Calculated properties

rev-vdW-DF2 run on AlHCl adsorbed on Al/Cu-terminated η2-CuAl(001) (axes b < c < a) finished: shortest Al–Cu bond length between adsorbate and surface = 2.58 Å, nearest-neighbour distance from adsorbate Al to surface Al = 2.66 Å, shortest H–Al bond length between adsorbate and surface = 1.73 Å, adsorbate Al–Cl bond length = 2.14 Å, adsorbate Al–H bond length = 1.74 Å